DFT results

## amorphous-phase GeSe2, one Xe atom, at one cell's bottleneck, in a ring of 10 Ge and 10 Se atoms, centred 2.48 Å from the nearest atom of the undisturbed glass, closest contact Xe to Se 3.20 Å, at the transition state
r2SCAN+rVV10 results
remark: a learned potential made the glass; the top is approximate, as no saddle converged
Bader charge of Xe: 0.02 e
largest displacement of an atom of the glass: 1.34 Å
strain energy of the glass: 0.75 eV

## pristine (101) facet of anatase TiO2, Xe atom (bonded to 2 F) of intact adsorbed XeF2, adsorbed at an areal density of 0.86/nm²
r2SCAN on r2SCAN+rVV10 geometries results
remark: at best metastable, as a reacted form is lower; less sure, as electrons probably drifted into a level that the hole pulls down
Bader charge of Xe (with the core hole, counting its charge): 1.54 e
adsorbate's gain of Bader electrons with the core hole (which overstates the charge transfer): 0.44

## pristine GaAs (110) facet, Xe atom (no bond to the surface) of reacted XeF2 (split into Xe (with no bond to the surface), F (on Ga) and F (on As)), adsorbed at an areal density of 0.74/nm²
r2SCAN on r2SCAN+rVV10 geometries results
remark: other products may be lower
Bader charge of Xe (ground state): 0.04 e
Bader charge of Xe (with the core hole, counting its charge): 0.91 e
adsorbate's gain of Bader electrons with the core hole (which overstates the charge transfer): 0.14